DFT results

Calculations on SiF3N(CH3)2 adsorbed on Si-terminated tetragonal MoSi2(112) with rev-vdW-DF2 yield a shortest N–Si bond length between adsorbate and surface of 2.14 Å, a carbon–nitrogen bond length in the adsorbate of 1.50 Å, a nitrogen–silicon bond length in the adsorbate of 1.77 Å and a longest silicon-fluorine bond length in the adsorbate of 1.59 Å.
With rev-vdW-DF2, we obtain for SiIOCH(CH2N(CH3)2)(CH3) adsorbed on Ni/Si-terminated NiSi(111) a shortest N–Si bond length between adsorbate and surface of 2.11 Å, a nearest-neighbor distance from adsorbate Si to surface Si of 2.36 Å, a shortest Si–Ni bond length between adsorbate and surface of 2.37 Å, a longest C-C bond length in the adsorbate of 1.54 Å, a longest carbon-nitrogen bond length in the adsorbate of 1.52 Å and a carbon–oxygen bond length in the adsorbate of 1.43 Å.
With rev-vdW-DF2, we obtain for atomic N adsorbed on bare CoSi2(111), ending in a Si-Co-Si trilayer (0.91/nm² coverage) (remark: a bond of the surface opens) a shortest bond from adsorbate N to surface Si of 1.80 Å.